{"compound": "ReWMoO9", "space_group": "P2/m", "method": "DFT (PBEsol)", "remark": "doubtful: it includes the strain energy of another functional's geometry", "formation energy referenced to the Cmmm phases of W2MoO9 and Re2MoO9 [meV per atom]": -13.03}